Calculated properties

According to PBE+U, SrYCo₄O₇ (strontium yttrium cobalt oxide) (C2, #5) has a unit-cell parameter a of 8.778 Å, a b lattice parameter of 8.977 Å, a lattice constant c of 6.191 Å and an angle between the a and c axes of the conventional cell of 134.7 deg.

At the DFT-PBEsol level, Al₂InGa₃Sb₆ (aluminum indium gallium antimonide) (P31m, #157) (+1.2% biaxial strain in the (0001) plane) shows a unit-cell parameter a of 7.656 Å, a lattice constant c of 7.170 Å, a crystal density of 5.058 g cm⁻³, an average nearest-neighbour interatomic distance of 2.683 Å, a shortest Sb–neighbor distance in the first coordination shell of 2.663 Å and a longest Sb–X distance (X = first-shell neighbor) of 2.819 Å.

According to DFT-PBEsol, Ag2H6SeSO10 (P1) (on the lattice of Na2H6SeSO10) has a conduction-band effective mass of 0.58 mₑ.

According to r2SCAN+D3(BJ), HfSnSe₂Te₂ (Pm, #6) has a N(E) within ~0.2 eV of EF of 0.182 states/eV per atom.